Simulation summary

| formula | system | functional | remark | result |
|---|---|---|---|---|
| 4H-SiC/SiO2 heterostructure formed on the polar faces | added N atom (bonded to 3 C at 1.57 to 1.58 Å; 1.1 Å into the 4H-SiC from the interface at the Si face (0001) of 4H-SiC) at a Si dangling bond (backed by three C) with N in place of the Si (charge 0; 1.1 Å into the 4H-SiC from the interface at the Si face (0001) of 4H-SiC) in a stack | r2SCAN ΔSCF on HSE06 geometries | atoms' shifts narrowly missed their lab check; one small model of the interface | N 1s BE (vs. 4H-SiC VBM, calibrated to one measured line) 397.91 eV |
| bare Al(111) | N atom (bonded to 2 C and Ti; one of 2 alike) of intact adsorbed Ti(NMe2)4, coverage 0.91 per nm² | PBEsol ΔSCF on r2SCAN+rVV10 geometries | its lab check passed, but had no case like this; partly dissociated, with a bond stretched by over 18%; the hole is probably overscreened in this small cell | N 1s core-level binding energy relative to EF (calibrated against one experimental peak) 398.53 eV |
| α-cristobalite SiO2(101) surface with 4.9 single silanol groups per nm² | N atom (in C2H7GaN; bonded to 2 H and Ga; accepting an H bond from O) of the adsorbed product of the step O-GaEt2* + NH3 → O-GaEt(NH2)* + C2H6 (earlier: GaEt3 binds at O-H and loses Et as C2H6), at a coverage of 0.61/nm² | HSE06 ΔSCF on r2SCAN+rVV10 geometries | its lab check passed, but had no case like this; the product may have lower forms | binding energy Eb of the nitrogen 1s level with respect to the vacuum level of the surface without adsorbates (calibrated to one measured line) 404.39 eV |
| In2O3(111) (bixbyite, hydroxylated, bridging OH: 3.4 nm⁻²) | N atom (in C8H24N4Ta; bonded to 2 C and Ta, and to In of the surface) of the adsorbed product of the step O-H* + Ta(NMe2)5 → O-Ta(NMe2)4* + HNMe2, at a coverage of 0.56/nm² | PBEsol ΔSCF on r2SCAN+rVV10 geometries | its lab check passed, but had no case like this; the product may have lower forms | binding energy Eb of the nitrogen 1s level with respect to the vacuum level of the surface without adsorbates (calibrated to one measured line) 402.41 eV |
| NH2/H-terminated AlN(10-10) (one NH2 on each top-layer Al, one H on each top-layer N) | surface N atom (bonded to H and Al, and to W of the adsorbate; 0.2 Å above the adsorbate-free surface's top heavy atom) beside intact adsorbed WF6, at a coverage of 1.08/nm² | r2SCAN ΔSCF on r2SCAN+rVV10 geometries | its lab check passed, but had no case like this; at best metastable, as a reacted form is lower; a bond of the surface opens | binding energy Eb of the nitrogen 1s level with respect to the vacuum level of the surface without adsorbates (calibrated to one measured line) 401.37 eV; N 1s binding energy shift relative to the substrate peak 0.50 eV; N 1s XPS shift due to initial-state effects, measured from the substrate's own peak 0.25 eV; N 1s core-level shift from the substrate line (final-state part only) 0.25 eV |
| TiN(111), with a full layer of NH in the places of the next N | surface N atom (bonded to H and 3 Ti, and to Zn of the adsorbate; 0.1 Å above the adsorbate-free surface's top heavy atom; one of 2 alike) beside the adsorbed product of the step N-H* + ZnEt2 → N-ZnEt* + C2H6, coverage 1.08 per nm² | RPBE ΔSCF on r2SCAN+rVV10 geometries | its lab check passed, but had no case like this; an idealized termination; the product may have lower forms | N 1s core-level binding energy relative to EF (calibrated against one experimental peak) 396.83 eV; N 1s binding energy shift relative to the substrate peak -0.39 eV |
| bare Ru(0001) | N atom (bonded to O and Co, and to 2 Ru of the surface) of intact adsorbed Co(CO)3(NO), coverage 0.99 per nm² | RPBE ΔSCF on r2SCAN+rVV10 geometries | its lab check passed, but had no case like this; partly dissociated, with a bond stretched by over 18% | N 1s core-level binding energy relative to EF (calibrated against one experimental peak) 398.95 eV |
| amorphous InGaZnO4 with 6.9 OH per nm² | N atom (bonded to 2 C and In; accepting an H bond from O) of intact adsorbed In(NMe2)3, coverage 0.86 per nm² | r2SCAN ΔSCF on r2SCAN+rVV10 geometries | its lab check passed, but had no case like this; one small patch, and a learned potential made the glass; the surface is metastable, as it has a lower form | binding energy Eb of the nitrogen 1s level with respect to the vacuum level of the surface without adsorbates (calibrated to one measured line) 403.50 eV |